Simulation summary

Q: What does r2SCAN give for Cu2PdSi (Cmcm)?
A: The Re(ε) at 633 nm is -11 and the imaginary part of the dielectric function at 633 nm is 19.

Task: estimate the r2SCAN+rVV10 result for Zn₂AuGaTe₄ (No. 121).
Answer: electron band mass 0.08 mₑ